{"formula": "GdNi4P2(110) surface", "sg": "P42/mnm, #136", "case": "top layer Gd2P2, then 2 Ni", "xc": "r2SCAN", "work function [eV]": 2.84}
{"formula": "VPd6In", "sg": "P4/mmm", "case": "(101) surface, ending in half a plane of Pd over PdIn and, on the other side, ending in half a plane of Pd over Pd and VPd", "xc": "r2SCAN", "mean surface energy [J/m²]": 1.81, "mean tensile surface stress averaged over directions [N/m]": 1.6}
{"formula": "Cu2O", "sg": "Pn-3m", "case": "Ar migration by the interstitial mechanism, cuprite, charge 0", "xc": "r2SCAN", "migration barrier (in all three dimensions) [eV]": 0.10}
{"formula": "MoPt2-type VPt2", "sg": "Immm", "case": "(110) surface, ending in VPt2 over VPt2", "xc": "r2SCAN", "moment within spheres of topmost atoms (V) [μB]": 1.68}
{"formula": "LaMg3", "sg": "Fm-3m", "case": "(111) surface, ending in half a plane of Mg over Mg and La", "xc": "r2SCAN", "surface energy [J/m²]": 1.04}
{"formula": "Hf6C5O(131) surface", "sg": "C2/m, #12", "case": "top layer Hf6C5O, then Hf6C5O", "xc": "r2SCAN", "surface energy [J/m²]": 1.80}
{"formula": "GdxSc1−xAlO3 (x = 0.375)", "sg": "Pnma, #62", "case": "random mixed crystal", "xc": "r2SCAN", "energy of formation [eV per atom]": -3.54}
{"formula": "pyrochlore Y2Ge2O7", "case": "Y vacancy defect, in the growth that favours it most", "xc": "r2SCAN with HSE06 band edges", "formation energy with Fermi level at valence band top (charge +3) [eV]": 3.60, "formation energy with Fermi level at valence band top (charge 0) [eV]": 6.03, "formation energy with Fermi level at valence band top (charge -2) [eV]": 8.02, "formation energy with Fermi level at valence band top (charge -3) [eV]": 9.76}
{"formula": "alpha-VO(TeO3)", "xc": "r2SCAN+U", "energy of formation [eV per atom]": -1.84}
{"formula": "Zn2Si2As3P", "sg": "C2, #5", "case": "neutral Zn vacancy defect, Zn-rich", "xc": "r2SCAN", "unrelaxed formation energy [eV]": 3.10, "change of net moment [μB]": 0.0}
{"formula": "BaSr3In", "sg": "P21/c", "xc": "r2SCAN", "energy of formation [eV per atom]": -0.24}
{"formula": "half-Heusler YPdBi(100) surface", "case": "top layer Pd, then YBi", "xc": "r2SCAN", "work function [eV]": 3.40}